Computed values

* IrNi6Ag5 (Immm): PET-OMat-S (machine-learned potential) incompressibility 141 GPa
* InGa$_{2}$BP$_{4}$ (#6): PET-OMAD-S (machine-learned potential) incompressibility 86 GPa
* ordered Ta$_{2}$W$_{0.5}$Mo$_{2.5}$ (#123): PBEsol incompressibility 258 GPa
* MgIrGe (#189): PBEsol incompressibility 154 GPa
* FrK$_{2}$Au$_{3}$Bi$_{2}$ (#166): PBEsol incompressibility 21 GPa
* Sc2Rh4Zn2B (I4/mmm): HSE06 incompressibility 162 GPa
* SiS$_{2}$ (#14): rVV10 incompressibility 20 GPa
* cubic AlN (#216): PET-OMat-S (machine-learned potential) incompressibility 190 GPa; vs measured: AlN (hexagonal, P63mc): bulk modulus = 207.9 GPa
* Mg3ZnSe4 (I-42m): PBEsol incompressibility 52 GPa
* lanthanum manganese indium sulfide (La3MnInS7) (P63): PBEsol (remark: not the ground state) incompressibility 54 GPa
* CuInSeS (Cc): PET-OMat-S (machine-learned potential) incompressibility 58 GPa
* LaZnSi (#119): MACE-MPA-0 (machine-learned potential) incompressibility 70 GPa
* Se (#15): r2SCAN+D3(BJ) (remark: doubtful: it relaxed to a cell whose proportions differ from the given one's by over 8%) incompressibility 14 GPa; vs measured: Se (hexagonal, P3121): bulk modulus = 9.1 GPa (298 K)
* ordered CsNa$_{0.5}$Li$_{0.5}$Se (#115): r²SCAN incompressibility 21 GPa
* CsLiCdO$_{2}$ (#12): r²SCAN incompressibility 49 GPa
* ordered CdS$_{0.5}$Te$_{0.5}$ (#122): PET-OMat-S+D3(BJ) (machine-learned potential) incompressibility 47 GPa